First-principles data

Q: What does HSE06 give for BaGaTaO5 (space group C2/c)?
A: The volume is 14 Å³ per atom.